Calculated properties

LiYSiO4 [P21/c]
functional: PBEsol, at the ground state's structure
estimated depth of the Ce³⁺ 5d level below the conduction band edge: 0.49 eV